At the transition-state theory on rev-vdW-DF2//r²SCAN+rVV10 level, the reaction SiH2Cl2(g) → SiH2Cl* + Cl* (dissociative adsorption; the two halves go to the two atoms of one dimer) at whichever two nearby dimer atoms give the lowest path (bare Si and bare Si) on clean Si(001)-2×1, strained by +1.5% in its plane (2.44 nm² cell) (remark: r2SCAN+rVV10 missed its lab check on barriers; a barrierless path may exist) shows a log10 of the rate constant of crossing the barrier in s⁻¹ (from the adsorbed state, 800 °C) of 11.2 and a log10 of the rate constant of crossing the barrier in s⁻¹ (from the adsorbed state, 1000 °C) of 11.3.
According to transition-state theory on ωB97M-V//r²SCAN+rVV10, the reaction O-Hf(OEt)3* → O-Hf(OH)(OEt)2* + CH2=CH2 (alkene elimination; following O-H* + Hf(OEt)4 → O-Hf(OEt)3* + EtOH; the grafted Hf is bonded to one O and one OH of the surface) on α-cristobalite SiO2(101) with 4.9 Q3 silanols (single Si-OH) per nm² (1.63 nm² cell) (remark: not checked against measurements) has a log10 of the rate constant of crossing the barrier in s⁻¹ (from an intermediate, 100 °C) of -18.2, a log10 of the rate constant of crossing the barrier in s⁻¹ (from an intermediate, 200 °C) of -11.7, a log10 of the rate constant of crossing the barrier in s⁻¹ (from an intermediate, 300 °C) of -7.4 and a log10 of the rate constant of crossing the barrier in s⁻¹ (from an intermediate, 400 °C) of -4.3.
At the transition-state theory on rev-vdW-DF2//r²SCAN+rVV10 level, the reaction GeCl2(g) + Cl* → GeCl3* (insertion in a surface bond) at a surface Ge atom next to Si on Si(001)-2×1 with Cl termination (2.36 nm² cell) (remark: not checked against measurements) shows a log10 of the rate constant of crossing the barrier in s⁻¹ (from the adsorbed state, 800 °C) of 8.6 and a log10 of the rate constant of crossing the barrier in s⁻¹ (from the adsorbed state, 1000 °C) of 9.1.
At the transition-state theory on r²SCAN+rVV10 level, the reaction N-H* + SiMe3(NHSiMe3) → N-SiMe2(NHSiMe3)* + CH4 (first ligand exchange) on β-Si3N4(0001) functionalized with 6.0 NH2 and 6.0 NH per square nanometer (1.50 nm² cell) (remark: this method missed its lab check on barriers) shows a log10 of the rate constant of crossing the barrier in s⁻¹ (from the adsorbed state, 100 °C) of -19.1, a log10 of the rate constant of crossing the barrier in s⁻¹ (from the adsorbed state, 200 °C) of -12.6, a log10 of the rate constant of crossing the barrier in s⁻¹ (from the adsorbed state, 300 °C) of -8.4 and a log10 of the rate constant of crossing the barrier in s⁻¹ (from the adsorbed state, 400 °C) of -5.5.